First-principles data

r²SCAN gives the junction of two C54 TiSi₂(001) slabs with an interlayer of 3.4 oxygen atoms per nm² (listed from the bottom up, close-packed rows parallel, with a the shortest axis and c the longest) (remark: an idealized interface) a Bader charge transfer per unit area, O (positive when the O donates electrons) of -5.7 e/nm².